Within ωB97M-V/SMD//B3LYP-D4 with 12 explicit outer waters and a learned potential's vibrations, the aqueous conversion of [MoF(OH)4(H2O)]⁻ (octahedral, triplet) to [MoF(OH)4]⁻ (trigonal bipyramidal, triplet) (balanced by liquid water) (remark: not checked against measurements; unsure by about 10 kJ/mol) is found to have a standard Gibbs energy change (ΔG°, 25 °C) of 10.0 kJ/mol.